Computed values

inward diffusion of S at the Ni/Si-terminated NiSi(111) surface, axes b < a < c, 1.3 S atoms/nm², from its most stable site on the surface to that up to 2.15 Å deep
functional: BEEF-vdW on rescaled rev-vdW-DF2 geometries
remark: not checked against measurements; the saddle leads to a state with a displaced host atom
overall ΔE‡ (no ZPE correction): 4.33 eV

gas-phase dissociative electron attachment e⁻ + GeHMeCl2 → GeHCl2 + CH3⁻
functional: B2GP-PLYP-D3(BJ)//ωB97X-D3(BJ)
remark: not checked against measurements
0 K thermochemical threshold energy: 3.40 eV

parallel-plate capacitor of wurtzite-type GaN(0001) with both Mo(110) plates grounded, 8 cation monolayers, single-domain state, abrupt contacts to body-centred cubic Mo strained onto the film
functional: PBEsol on r2SCAN+rVV10 geometries
remark: the same calculation in HSE06 missed its lab check; a band edge is near the Fermi level in r2SCAN+rVV10, so carriers may spill into the film; in GaN, electron barriers came out too high and hole barriers too low
electron injection barrier at the electrode from which the polarization points away: 0.04 eV
electron Schottky barrier height with polarization pointing toward the interface: 1.09 eV
p-type Schottky barrier with polarisation pointing away from the interface: 1.86 eV
hole barrier Φh at the interface with positive bound polarization charge: 0.80 eV

TaI5 on Si-terminated TaSi2(10-12)
functional: r2SCAN+rVV10//rev-vdW-DF2
remark: the same calculation in rev-vdW-DF2 missed its lab check; some starts fell apart, so it may be short-lived
ΔE_ads (negative for stable adsorption): -2.90 eV
formation energy relative to Ta(s), HI(g) and H2(g): -6.45 eV

wurtzite GaN with 8.33% Be and 8.33% Ge on the cation sublattice, fully relaxed, single Ga40Be4Ge4N48 SQS
functional: r2SCAN meta-GGA
remark: not checked against measurements
piezoelectric coupling coefficient kt^2: 0.9 %

Si (Fd-3m) with B on 0.781% of the Si sites (3.9×10²⁰ cm⁻³), periodic array of neutral dopants, at the undoped r2SCAN lattice, no spin-orbit coupling
functional: HSE06 on r2SCAN geometries
remark: this method missed its lab check
optical (conductivity) effective mass of holes: 0.350 m_0
bare plasma frequency ωp: 1.24 eV

an isolated pair of neutral Rh and Xe atoms, lowest electronic state found, head-on collision, by centre-of-mass energy
functional: scalar-relativistic Hartree-Fock
remark: not checked against measurements
classical turning point at 1 eV: 2.567 Å
classical turning point at 3 eV: 2.193 Å
classical turning point at 10 eV: 1.828 Å
classical turning point at 30 eV: 1.543 Å
classical turning point at 100 eV: 1.244 Å
classical turning point at 300 eV: 0.989 Å

gaseous SiClBr3⁻, doublet, anion of: tribromochlorosilane
functional: ωB97X-D3(BJ)
Si partial atomic charge (Hirshfeld): 0.13 e
Cl partial atomic charge (Hirshfeld): -0.22 e
least positive Hirshfeld partial charge among the bromine atoms: -0.34 e
most positive Br net atomic charge by Hirshfeld partitioning: -0.23 e
Hirshfeld spin density on Si: 0.44
Hirshfeld spin density on Cl: 0.04

H-covered Si(001)-2×1, with its top two layers of Ge, reaction H* + H* → H2(g) (recombinative desorption; both atoms leave one Ge atom) with both atoms from the first of two neighbouring top atoms that aren't dimerised (GeH-H and GeH-H), periodic surface cell, 2.36 nm²
functional: ωB97M-V//r2SCAN+rVV10 with a CCSD(T) cluster correction
remark: not checked against measurements
E_rxn to fully separated products: 1.07 eV
reaction energy to the adsorbed products, before desorption: 1.26 eV

aluminum nitride, N-on-Al antisite (N_Al), charge -1, spin 1/2, about Cs symmetry, nucleus: N with 2 N at 1.45 Å, part of the defect and with the most spin
functional: DD-PBE0 on HSE06 geometries
isotropic ¹⁴N hfcc: 53.8 MHz
b(¹⁴N) in A∥ = a + 2b: 37.4 MHz
CQ(¹⁴N): 4.58 MHz
local spin population from Voronoi analysis: 0.637 electrons

P21/c ZrO2 with 12.5% of the cations replaced by La, charge-balanced by O vacancies at 3.12% site concentration, coherent with the (001) plane of the polar phase at -2% biaxial strain, in its own most stable orientation, one SQS supercell (Zr28La4O62)
functional: r2SCAN meta-GGA
remark: not checked against measurements
average clamped static dielectric constant: 22.5
static permittivity normal to the film at fixed strain, with its long axis along the film's normal and its twofold axis in the film's plane: 19.1
ε∞ (mean): 4.77
smallest eigenvalue of the static εr tensor at zero strain change: 19.0
median principal value of the static relative permittivity tensor, constant strain: 21.6
largest principal static relative permittivity ε^S: 26.9

the gas-phase abstraction TiCpCl3 + CH3 → TiCpCl2 + CH3Cl
functional: r2SCAN-D4//ωB97X-D3(BJ)
remark: the same calculation in ωB97M-V missed its lab check on activation energies; the saddle lies below the separated products
doublet TS enthalpy relative to isolated reactants (T = 298 K): 25.1 kJ mol⁻¹

reaction Ru(chd)* → Ru* + chd* on Ru(0001), chd: 1,3-cyclohexadiene
functional: rev-vdW-DF2
remark: this method puts whole depositions too far uphill
surface reaction energy ΔE, each adsorbate in its own cell: -0.15 eV

loss of one H atom from adsorbed C2H4 to the Ni(111) surface, leaving CH2CH* and H*
functional: harmonic transition-state theory on optB88-vdW//rev-vdW-DF2
remark: the same calculation in rev-vdW-DF2 missed its lab check on barriers
log10 kf(200 °C) in s⁻¹: 7.2
log10 kf(300 °C) in s⁻¹: 8.3
log10 kf(400 °C) in s⁻¹: 9.0
log10 of the reverse rate constant in s⁻¹ at 300 °C, per site at unit coverages: 8.3
log10 γ at 300 °C, γ = reaction probability per gas-surface collision: -0.1

germanium, B hopping between interstitial positions, path: the lowest for long-range travel, charge +1
functional: r2SCAN meta-GGA
remark: a rival form or path lies close; this method missed its lab check
lowest eigenvalue of the saddle-point elastic dipole tensor relative to the orientation-averaged ground state (positive for lattice expansion): -2.1 eV
second-largest eigenvalue of the migration dipole tensor P_sad − ⟨Pgs⟩, ground state averaged over its orientations, positive sign for dilation: -2.1 eV
largest principal value of the saddle-point elastic dipole tensor relative to the orientationally averaged ground-state dipole tensor (positive for lattice expansion): 1.8 eV

process CH2FBr(g) + e⁻ → CH2F(g) + Br⁺(g) + 2e⁻
functional: CCSD(T)//ωB97X-D3(BJ)
0 K thermochemical threshold energy: 14.57 eV